According to ωB97M-V/SMD//B3LYP-D4, the second transition state in the aqueous cleavage of the Si-C bond of Si(OH)3-CF3 (a cluster model of a low-k film, as made or after a plasma) by HF2⁻ (3 further explicit waters, etchant at 1 mol/L, associative path; at this point: Si-C breaks and H transfer) has a Si-C Wiberg bond order (bond to the leaving group) of 0.15, an intrinsic atomic orbital (IAO) charge on the Si center of 1.94 e and a net atomic charge of the leaving C from IAO population analysis of 0.37 e.